Simulation summary

CaZr2Ir3 [P4/mmm] by r²SCAN => mean atoms-in-molecules (AIM) basin volume for Ca 13.0 Å3, mean atoms-in-molecules (AIM) basin volume for Zr 12.1 Å3, mean atoms-in-molecules (AIM) basin volume for Ir 25.1 Å3
tetragonal AuPt2Y2 [P4/mbm, #127] by r²SCAN => density of states at the Fermi level 0.53 per eV per atom
tetragonal FeGeMn2 [P4/mmm, #123] by r²SCAN => formation enthalpy -0.11 eV per atom
orthorhombic Au2BiPRb4 [Amm2, #38] by r²SCAN+rVV10 => ⟨q_Bader⟩(Rb) 0.74 e, ⟨q_Bader⟩(Au) -0.62 e, ⟨q_Bader⟩(Bi) -0.81 e, ⟨q_Bader⟩(P) -0.89 e
trigonal CrF6Tl2 [P-3m1, #164] by HSE06 => calculated energy band gap 2.39 eV
Gd2RhGa4Ge2 [I4/mmm] by r²SCAN => PDOS(EF) of gadolinium 5d orbitals per eV per atom of Gd 0.41, PDOS(EF) of gadolinium 4f orbitals per eV per atom of Gd 0.058, PDOS(EF) of rhodium 4d orbitals per eV per atom of Rh 0.18, PDOS(EF) of gallium 4s orbitals per eV per atom of Ga 0.050, PDOS(EF) of gallium 4p orbitals per eV per atom of Ga 0.13, PDOS(EF) of germanium 4s orbitals per eV per atom of Ge 0.015
monoclinic Ag2BaF6Pd [C2/m, #12] by HSE06 => calculated energy band gap 3.29 eV
hexagonal RhSc3Te2Zr3 [P-62m, #189] by r²SCAN => CIELAB lightness 76, a* (CIELAB colour) 1, colour coordinate b* 8, chroma (C*ab) 8
CaMgPd2 [P4/mmm] by r²SCAN => EFG Vzz (Ca) 1.85 ×10²¹ V/m², asymmetry parameter η of the Ca EFG tensor 0.00, modulus of the calcium nuclear quadrupole coupling e²Qq/h 1.82 MHz, position of the highest-frequency peak in the calcium NQR spectrum 0.391 MHz, EFG Vzz (Mg) -0.13 ×10²¹ V/m², asymmetry parameter η of the Mg EFG tensor 0.00
tetragonal IrRuY2 [P4/mmm, #123] by r²SCAN => dNN(Y–Ir) 2.95 Å, dNN(Y–Ru) 2.95 Å
tetragonal AlIn2Mg9 [P4/mmm, #123] by r²SCAN => density of states at the Fermi level 0.35 per eV per atom
monoclinic C2H3CuN4 [P21/c, #14] by r²SCAN+rVV10 => electron effective mass m* 3.30 m_e
orthorhombic Mg3Pd2Y [Immm, #71] by r²SCAN => mean atoms-in-molecules (AIM) basin volume for Y 16.7 Å3, mean atoms-in-molecules (AIM) basin volume for Mg 8.7 Å3, mean atoms-in-molecules (AIM) basin volume for Pd 40.7 Å3
monoclinic B4EuGa3O12 [C2, #5] by r²SCAN => dNN(B–O) 1.36 Å, dNN(Ga–O) 1.91 Å, dNN(Eu–O) 2.33 Å
orthorhombic InIrLa2 [Cmcm, #63], 193Ir Mössbauer spectrum by r²SCAN => isomer shift (IS) at the Ir site relative to Ir metal 3.02 mm/s
tetragonal Au4CuZn3 [I4/mmm, #139] by r²SCAN => average interband ε₂ between 800 and 2500 nm 12